Simulation summary

At the TASK on r²SCAN geometries level, heavily cerium-doped β-Ga₂O₃ (C2/m) with dopants occupying 8.33% of the gallium sites (3.2×10²¹ atoms/cm³) (periodic array of neutral dopants, site beside 6 O, at the undoped r2SCAN lattice, no spin-orbit coupling) (remark: not checked against measurements; dopant states pin the Fermi level, so the carrier count is an estimate; the valence band edge is ill-defined) shows a mean energy of the minority-spin Ce f level in the conduction band (above the valence band edge) of 6.62 eV, a bottom of the minority-spin Ce f level in the conduction band (above the valence band edge) of 6.25 eV, a top of the minority-spin Ce f level in the conduction band (above the valence band edge) of 7.54 eV, a filling of the minority-spin Ce f level in the conduction band of 0.0 % and a share on Ce of the minority-spin Ce f level in the conduction band of 89 %.